PtGeTe [#198], neutral vacancy on the germanium sublattice, 24-atom cell, from the pure elements by DFT (r2SCAN) => E$_{form}$ 2.4 eV
TaV5C6 [C2/m], (010) surface, 13.3 Å film by hybrid DFT (HSE06) (remark: doubtful: it includes the strain energy of another functional's geometry) => specific surface energy 3.1 J/m2
In$_5$Ga$_2$AlN$_8$ [#156], neutral vacancy on the gallium sublattice (site 2 of 2), 48-atom cell by DFT (PBEsol) (remark: doubtful: the moment doesn't fit the electron count, so bands are partly filled on this k-mesh) => total spin moment m$_s$ of the cell 2.892 μB, maximum atom-resolved spin moment 0.542 μB
PbCdSnTe$_3$ [#44], (010)-oriented surface, 6.3 Å film by DFT-LDA => electron affinity (EA) 4.4 eV
LaAg$_8$Te$_6$ [#148], indium-for-silver substitution (7-fold site), 1 in 16 by DFT (r2SCAN) => DOS within ~0.4 eV of E$_F$ 0.143 states/eV per atom
Be$_2$Cd$_2$Zn$_3$S$_7$ [#8], neutral vacancy on the beryllium sublattice (site 1 of 2), 42-atom cell, from the pure elements by hybrid DFT (HSE06) (remark: doubtful: it includes the strain energy of another functional's geometry) => E$_{form}$ 5.3 eV
Li2IrCl6 [R-3] by r2SCAN+D3(BJ) => atomic volume 20 Å^3/atom
PtGeSb [#14], (001)-oriented surface, 8.8 Å film by PET-OMat-S (machine-learned potential) => specific surface energy 0.7 J/m2